Computed values

* CoSiV (space group Pnma), (100) in-plane biaxial strain of -3%, no out-of-plane cell relaxation: CHGNet 0.3.0 (machine-learned potential) ΔE vs. the undeformed cell 29.32 meV atom⁻¹, mean in-plane stress (negative in compression) -15.11 GPa
* GeSiTi (space group C2/m), (001) in-plane biaxial strain of +2.4%, no out-of-plane cell relaxation: PET-OMat-S (machine-learned potential) ΔE vs. the undeformed cell 12.40 meV atom⁻¹, mean in-plane stress (negative in compression) 5.133 GPa
* BiIO2Sr (space group Cmcm), (010) in-plane biaxial strain of +1%, no out-of-plane cell relaxation: SevenNet-0 (machine-learned potential) ΔE vs. the undeformed cell 1.606 meV atom⁻¹, mean in-plane stress (negative in compression) 1.045 GPa
* Mo2SeTe3 (space group P3m1), -1% uniaxial strain along [11-20]: PBE+D3(BJ) ΔE vs. the undeformed cell 1.041 meV atom⁻¹, uniaxial stress σ (positive in tension) -1.454 GPa
* CN3Ti3W (space group P3m1), uniaxially strained by +0.5% along [11-20]: CHGNet 0.3.0 (machine-learned potential) ΔE vs. the undeformed cell 0.173 meV atom⁻¹, uniaxial stress σ (positive in tension) 1.159 GPa
* CoGe3Pd2Ti3 (space group Amm2), uniaxially strained by -0.5% along [100]: MACE-MPA-0 (machine-learned potential) ΔE vs. the undeformed cell 0.141 meV atom⁻¹, uniaxial stress σ (positive in tension) -0.583 GPa
* BaYAgCuO5 (space group P4mm), +1% biaxial strain in the (001) plane: PET-OMat-S (machine-learned potential) ΔE vs. the undeformed cell 2.029 meV atom⁻¹, mean in-plane stress (negative in compression) 2.335 GPa
* PbSe2Zn, nanosheet, in-plane εxx = εyy = +3%: LDA ΔE vs. the undeformed cell 15.96 meV atom⁻¹, mean in-plane stress (σxx + σyy)/2 (negative in compression) 2.366 N/m
* Ca2F6Sr (space group I4/mmm), (001) in-plane biaxial strain of +2%, no out-of-plane cell relaxation: PET-MAD-S 1.6 (machine-learned potential) ΔE vs. the undeformed cell 6.734 meV atom⁻¹, mean in-plane stress (negative in compression) 3.602 GPa
* Ta3NbO10 (space group Cm), +1.5% biaxial strain in the (100) plane, other dimensions held: PBEsol ΔE vs. the undeformed cell 10.20 meV atom⁻¹, mean in-plane stress (negative in compression) 8.015 GPa
* Pb2P2S7 (space group C2), +0.5% uniaxial strain along [001]: PET-OMat-S (machine-learned potential) (remark: doubtful: it relaxed to a cell whose proportions differ from the given one's by over 8%) ΔE vs. the undeformed cell 0.057 meV atom⁻¹, uniaxial stress σ (positive in tension) 0.119 GPa
* Hf3Zr2N5 (space group R-3m), -1% uniaxial strain along [1-100]: PET-OMAD-S (machine-learned potential) ΔE vs. the undeformed cell 1.167 meV atom⁻¹, uniaxial stress σ (positive in tension) -3.203 GPa
* half-Heusler yttrium platinum antimonide, -2% isotropic strain within the (001) plane: PBE ΔE vs. the undeformed cell 10.75 meV atom⁻¹, mean in-plane stress (negative in compression) -3.633 GPa
* Cl5CsSn2 (space group I4/mcm), (001) in-plane biaxial strain of +2%, no out-of-plane cell relaxation: PET-OMat-S (machine-learned potential) ΔE vs. the undeformed cell 2.081 meV atom⁻¹, mean in-plane stress (negative in compression) 0.471 GPa
* Hf2O8SiSn (space group I-4m2), uniaxially strained by -1.2% along [110]: r²SCAN ΔE vs. the undeformed cell 0.723 meV atom⁻¹, uniaxial stress σ (positive in tension) -1.607 GPa
* monoclinic strontium zinc tungstate, (001) in-plane biaxial strain of +1.5%, no out-of-plane cell relaxation: PET-OMat-S (machine-learned potential) ΔE vs. the undeformed cell 4.819 meV atom⁻¹, mean in-plane stress (negative in compression) 3.764 GPa